Computed values

Formula; Space group; Theory; Result
copper(I) chromite; C2/m; r²SCAN+U; "effective hole mass parallel to b 2.1 m_e; hole effective mass at 6 degrees from the crystallographic a direction 2.7 m_e; hole effective mass mh* at 6° from the (001) normal 16 m_e"
Ni3 O14 P4; P1; r²SCAN+U; "hole effective mass mh* at 21° from the b* axis 27 m_e; hole eff. mass (10° from bc-plane normal) 36 m_e"
Ca2 K3 Nb1 O6; C2/m; r2SCAN; "hole effective mass at 6 degrees from the crystallographic a direction 3.3 m_e; effective hole mass parallel to b 4.3 m_e; hole effective mass mh* at 6° from the (001) normal 10 m_e"
BeSiAsP; I212121; r2SCAN; "hole mass along the a-axis 0.38 m_e; effective hole mass parallel to b 0.39 m_e; hole effective mass along [001] 0.41 m_e"
In2 Mg1 O6 Ti1; R3; r2SCAN; "valence-band hole effective mass within the ab plane 3.7 m_e; hole effective mass along [001] 7.7 m_e"
baria; P6₃/mmc; r²SCAN+rVV10; "valence-band hole effective mass within the ab plane 1.7 m_e; hole effective mass along [001] 1.1 m_e"
NaSn2F5; P42/nbc; r2SCAN; "valence-band hole effective mass within the ab plane 1.9 m_e; hole effective mass along [001] 1.8 m_e"
Ca2AgCoN2; Pmmm; r2SCAN; "hole effective mass along [001] 0.17 m_e; hole mass along the a-axis 0.64 m_e; effective hole mass parallel to b 1.8 m_e"
Cs2LiTiSb2; Ibam; r²SCAN+rVV10; "effective hole mass parallel to b 9.0 m_e; hole effective mass along [001] 10 m_e; hole mass along the a-axis 46 m_e"
MnCrGeF6; Cc; r²SCAN+U; hole mass along the a-axis 24 m_e
Ag3 Cu1 S2; P1; r2SCAN; "hole effective mass at 12° from [1−10] 0.32 m_e; hole effective mass at 15 degrees from the crystallographic c direction 1.2 m_e; hole effective mass at 25° from [110] 1.6 m_e"
RbAgGeF6; P312; r2SCAN; valence-band hole effective mass within the ab plane 32 m_e